Simulation summary

When the La-Pt-Bi compound LaPt10Bi (Pmmm) is calculated with DFT (r2SCAN), the states at the Fermi level per eV per atom of its element (La 5d) is 0.20, the states at the Fermi level per eV per atom of its element (La 4f) is 0.059, the states at the Fermi level per eV per atom of its element (Pt 5d) is 0.61, the states at the Fermi level per eV per atom of its element (Bi 6s) is 0.010 and the states at the Fermi level per eV per atom of its element (Bi 6p) is 0.49.
We ran DFT (r2SCAN) on the Hf-Mo-Cu compound HfMoCu (P4/nmm) and found that its states at the Fermi level per eV per atom of its element (Hf 5d) is 0.51, its states at the Fermi level per eV per atom of its element (Mo 4d) is 0.34 and its states at the Fermi level per eV per atom of its element (Cu 3d) is 0.053.
When Sc5Se7 (scandium selenide) (C2/m) is calculated with DFT (r2SCAN), the states at the Fermi level per eV per atom of its element (Sc 3d) is 0.49 and the states at the Fermi level per eV per atom of its element (Se 4p) is 0.027.
We ran DFT (r2SCAN) on the Ca-Ti-Ir compound CaTi2Ir3 (P4/mmm) and found that its states at the Fermi level per eV per atom of its element (Ca 3d) is 0.39, its states at the Fermi level per eV per atom of its element (Ti 3d) is 0.55 and its states at the Fermi level per eV per atom of its element (Ir 5d) is 0.30.